thermal ALD cycle RuCp(CO)2Et/purge/HCOOH/purge for Ru growth on Ru(101̄1) (doses: 10 Pa for 2 s then 100 Pa for 10 s, with 5 s purges) was studied in a mean-field microkinetic model on r2SCAN+rVV10//rev-vdW-DF2 (worse than guessing on published processes) (remark: this model missed its lab check; the model has no sink for the precursor's carbon, so any that stays limits growth; no growth of Ru, with solid C favoured; that may be false, as this functional puts deposition too far uphill), where its net Ru deposition per ALD cycle at 100 °C equals 0.00 atoms/nm², its net Ru deposition per ALD cycle at 200 °C equals 0.00 atoms/nm² and its net Ru deposition per ALD cycle at 300 °C equals 0.00 atoms/nm².